{"formula": "tetragonal Co1 Ga1 Ge1", "sg": "P4/nmm", "xc": "r2SCAN", "enthalpy of formation [eV per atom]": -0.14}